First-principles data

TaIr (space group I41/amd) | HSE (remark: doubtful: it includes the strain energy of another functional's geometry) | enthalpy of formation: -0.66 eV/atom
rhombohedral La2GeI2 (space group R-3m), atomically thin sheet, 1L | rev-vdW-DF2 | enthalpy of formation: -1.44 eV/atom
RuAsSe (space group P21) | DFT-LDA (remark: doubtful: it includes the strain energy of another functional's geometry) | enthalpy of formation: -0.47 eV/atom
hexagonal ScSn3 (space group P63/mmc) | r²SCAN | enthalpy of formation: -0.20 eV/atom
cubic Mo3Al2C (space group P4132) | r²SCAN+SOC (remark: doubtful: it includes the strain energy of another functional's geometry) | enthalpy of formation: -0.22 eV/atom
monoclinic SnGe3Se8 (space group C2) | GGA-PBEsol | enthalpy of formation: -0.23 eV/atom
Fe3Co2Ni3B4 (space group Cm) | r²SCAN (remark: doubtful: it includes the strain energy of another functional's geometry) | enthalpy of formation: -0.22 eV/atom
monoclinic Ge3Si3C2 (space group Pm) | SCAN (remark: doubtful: it includes the strain energy of another functional's geometry) | enthalpy of formation: 0.53 eV/atom
cubic Ni6Zn2C (space group Fm-3m) | HSE (remark: doubtful: it includes the strain energy of another functional's geometry) | enthalpy of formation: -0.14 eV/atom
HgZn3STe3 (space group P3m1) | GGA-PBEsol | enthalpy of formation: -0.35 eV/atom
rhombohedral Hf3Ta3Zr2V (space group R3) | HSE (remark: doubtful: it includes the strain energy of another functional's geometry) | enthalpy of formation: 0.14 eV/atom
monoclinic Zr2AlSi2 (space group C2/c) | rMS-RPBEl (remark: doubtful: it includes the strain energy of another functional's geometry) | enthalpy of formation: -0.74 eV/atom
cubic TiNbWAl (space group F-43m) | DFT-LDA (remark: doubtful: it includes the strain energy of another functional's geometry) | enthalpy of formation: -0.18 eV/atom
hexagonal Sc3Pd2Al3Si (space group P-62m) | HSE (remark: doubtful: it includes the strain energy of another functional's geometry) | enthalpy of formation: -0.85 eV/atom
rhombohedral Hg4SrZn3O8 (space group R-3m) | GGA-PBEsol | enthalpy of formation: -1.03 eV/atom
Na3SmBr6 (space group R-3) | MACE-MPA-0 (machine-learned potential) | enthalpy of formation: -1.85 eV/atom